Simulation summary

- strontium cerium hafnium oxide SrCeHf₂O₇ (Imma): HSE06 calculated band gap 2.74 eV
- BaThTe3 (Pnma): r2SCANh calculated band gap 1.47 eV
- lanthanum gallium garnet (La₃Ga₅O₁₂) (Ia-3d): HSE06 calculated band gap 4.77 eV
- BAsSe₃ (C2/m): HSE06 calculated band gap 0.96 eV
- Ge₄Si₅O₁₈ (C2): DD-r2SCANH with spin-orbit coupling calculated band gap 9.08 eV
- lithium copper oxide LiCuO (I4/mmm): DD-r2SCANH with spin-orbit coupling calculated band gap 2.69 eV
- Ca2CuZn2P3 (P63/mmc): HSE06 calculated band gap 0.89 eV
- tungsten(VI) oxide (WO₃) (Cc): PBE0 calculated band gap 5.14 eV; vs measured: WO3 (P21/c): band gap 2.8 eV (approximate)
- palladium gold oxide Pd₃AuO₄ (Cmmm): r2SCAN calculated band gap 0.00 eV
- samarium indium sulfide SmInS₃ (Pnma): HSE06+D3 (remark: 4f levels left out) calculated band gap 2.25 eV
- Ba₄InSb₃O₁₂ (I4₁/amd), start: r²SCAN: GW (G0W0 from r2SCAN) calculated band gap 1.80 eV
- thallium bismuth oxide TlBiO₃ (R3c): HSE06 calculated band gap 2.75 eV
- KCaAg10 (P6/mmm): r2SCAN calculated band gap 0.00 eV
- intermetallic Mn₂TaGa (Fm-3m): r2SCAN calculated band gap 0.00 eV
- Li₅SbO₅ (C2/m): PBE0 calculated band gap 5.81 eV
- cadmium hafnium nitride CdHfN₂ (R-3m): r2SCANh calculated band gap 2.84 eV